formula; symmetry; method; result
triclinic C4H9CaCl2N3O11; P-1; r2SCAN+rVV10; "electron density-of-states effective mass 9.8 m_e; conduction-band effective DOS at room temperature 7.7e+20 per cm³; spacing of the two lowest CBs 0.02 eV; hole effective mass 11 m_e; mh* (DOS) 9.6 m_e; hole effective density of states (Nv) at room temperature 7.5e+20 per cm³"
rhombohedral DyPm3O6; R-3; r2SCAN; "electron density-of-states effective mass 0.47 m_e; conduction-band effective DOS at room temperature 8.1e+18 per cm³; spacing of the two lowest CBs 0.49 eV; hole effective mass 6.9 m_e; mh* (DOS) 16 m_e; hole effective density of states (Nv) at room temperature 1.6e+21 per cm³"
trigonal ZrTlKF6; P-31c; r2SCAN; "electron density-of-states effective mass 1.1 m_e; conduction-band effective DOS at room temperature 2.9e+19 per cm³; spacing of the two lowest CBs 0.86 eV; hole effective mass 1.8 m_e; mh* (DOS) 1.7 m_e; hole effective density of states (Nv) at room temperature 5.6e+19 per cm³"
monoclinic ScCe2Li3Se6; C2/m; r2SCAN; "electron density-of-states effective mass 1.2 m_e; conduction-band effective DOS at room temperature 3.1e+19 per cm³; gap to the next-higher conduction band in the same spin channel 0.17 eV; mh* (DOS) 36 m_e; hole effective density of states (Nv) at room temperature 5.5e+21 per cm³; splitting between the top valence band and the next same-spin band 1.33 eV"
rhombohedral ReMg2LiH6; R-3m; r2SCAN; "electron density-of-states effective mass 11 m_e; conduction-band effective DOS at room temperature 8.7e+20 per cm³; spacing of the two lowest CBs 0.06 eV; hole effective mass 2.9 m_e; mh* (DOS) 8.5 m_e; hole effective density of states (Nv) at room temperature 6.2e+20 per cm³"
triclinic VRbH2Cl8; P-1; r2SCAN+rVV10; "electron density-of-states effective mass 9.0 m_e; conduction-band effective DOS at room temperature 6.8e+20 per cm³; spacing of the two lowest CBs 0.02 eV; hole effective mass 3.5 m_e; mh* (DOS) 5.2 m_e; hole effective density of states (Nv) at room temperature 2.9e+20 per cm³"
Ag3PtRh3O8; C2/m; r2SCAN; "electron density-of-states effective mass 1.8 m_e; conduction-band effective DOS at room temperature 6.2e+19 per cm³; spacing of the two lowest CBs 0.55 eV; hole effective mass 3.3 m_e; mh* (DOS) 6.1 m_e; hole effective density of states (Nv) at room temperature 3.7e+20 per cm³"
Y2(SO4)3; Pbcn; r2SCAN; "electron density-of-states effective mass 6.5 m_e; conduction-band effective DOS at room temperature 4.1e+20 per cm³; spacing of the two lowest CBs 0.00 eV; hole effective mass 12 m_e; mh* (DOS) 8.0 m_e; hole effective density of states (Nv) at room temperature 5.7e+20 per cm³"
monoclinic VBa2Cl6; P21/c; r2SCAN+U+rVV10; "electron density-of-states effective mass 12 m_e; conduction-band effective DOS at room temperature 1e+21 per cm³; gap to the next-higher conduction band in the same spin channel 0.09 eV; mh* (DOS) 27 m_e; hole effective density of states (Nv) at room temperature 3.4e+21 per cm³; splitting between the top valence band and the next same-spin band 0.01 eV"
monoclinic TiHo4O4Se4; C2/m; r2SCAN; "electron density-of-states effective mass 1.3 m_e; conduction-band effective DOS at room temperature 3.5e+19 per cm³; spacing of the two lowest CBs 1.19 eV; hole effective mass 0.61 m_e; mh* (DOS) 1.6 m_e; hole effective density of states (Nv) at room temperature 5e+19 per cm³"
trigonal SnInSrH; P3m1; r2SCAN+rVV10; "electron density-of-states effective mass 1.2 m_e; conduction-band effective DOS at room temperature 3.3e+19 per cm³; spacing of the two lowest CBs 0.72 eV; hole effective mass 0.18 m_e; mh* (DOS) 0.34 m_e; hole effective density of states (Nv) at room temperature 4.9e+18 per cm³"
tetragonal ZnCdMg2S4; I-42m; r2SCAN; "electron density-of-states effective mass 0.24 m_e; conduction-band effective DOS at room temperature 2.9e+18 per cm³; spacing of the two lowest CBs 1.09 eV; hole effective mass 1.2 m_e; mh* (DOS) 2.8 m_e; hole effective density of states (Nv) at room temperature 1.1e+20 per cm³"